crystal & symmetry & case & functional & result \\
\hline
Y2ScGaO6 & R-3 & - & r2SCAN meta-GGA & median optical transition energy E_med 8.985 eV \\
AlNbF8 & Amm2 & - & r2SCAN+D3(BJ) & median optical transition energy E_med 11.55 eV \\
MgZnC & P-43m & - & HSE06 hybrid DFT & median optical transition energy E_med 5.560 eV; total-energy difference E − E(ordered F-43m) 58.11 meV/atom \\
ScGa2AlN4 & Pmm2 & - & r2SCAN+rVV10 & median optical transition energy E_med 7.097 eV \\
2H-WTe2 & P63/mmc & at 4 GPa & r2SCAN+rVV10 & median optical transition energy E_med 3.632 eV \\
GeSnO3 & Pm-3m & - & mBJ & median optical transition energy E_med 5.527 eV \\
BaCdO2 & P4/nmm & - & DFT-LDA & median optical transition energy E_med 6.290 eV \\
CdTiSi2O7 & C2 & on the lattice of CdZrSi2O7 & r2SCAN meta-GGA & median optical transition energy E_med 7.634 eV \\
InGa4AlP6 & Pmm2 & - & DFT (PBEsol) & median optical transition energy E_med 4.328 eV \\
MgZnBiSbN4 & Pc & - & DFT (PBEsol) & median optical transition energy E_med 4.125 eV \\
Pb2Hf2ZrO8 & C2/m & - & HSE06+BSE & median optical transition energy E_med 6.614 eV \\
Cs2TiF2Cl4 & C2/m & - & DFT (PBEsol) & median optical transition energy E_med 8.510 eV \\